{"formula": "Th2N2BrCl", "sg": "P4mm", "xc": "LAK", "remark": "doubtful: it includes the strain energy of another functional's geometry", "energy relative to the composition-weighted average of ThNCl and ThNBr in their P4/nmm forms [meV atom⁻¹]": 8.040}